DFT results

Formula & Symmetry & Case & observed & Theory & Result \\
\hline
ordered Sn0.75Ge0.25 & No. 115 & - & - & PBEsol & calculated E_gap 0.00 eV \\
ordered Hf0.5Ti0.5O2 & No. 13 & 2/2 SL & Hf0.5Ti0.5O2 (orthorhombic, Pbcn): optical gap = 3.42 eV (film, annealed, indirect allowed transition, XPS Hf:Ti 0.38:0.62, optical absorption) & HSE03 & calculated E_gap 4.28 eV \\
SnZrHf2H8 & No. 166 & 2/2 SL & - & PET-MAD-S 1.6 (machine-learned potential) & atomic volume 10.1 Å^3/atom \\
ordered Sr0.5Ca0.5 & No. 59 & 2/2 SL & - & r2SCAN & calculated E_gap 0.00 eV \\
BiScO3 (bismuth scandate) & No. 161 & - & - & PBEsol & formation energy per atom -2.46 eV per atom \\
WS2 (tungsten disulphide) & - & two-dimensional crystal, two monolayers in the same orientation, sulfur above sulfur & - & PET-MAD-S 1.6+D3(BJ) (machine-learned potential) & interlayer binding energy Eb of the two sheets 0.309 J/m2 \\
ordered Al0.5In0.5GaNAs & No. 6 & 1/1 SL & - & PBE+D3+SOC & DOS near EF (about ±0.4 eV) 0.120 states/eV per atom \\
FeSeS & No. 18 & 2/2 SL & - & PET-OMat-S+D3(BJ) (machine-learned potential) & compression modulus 151 GPa \\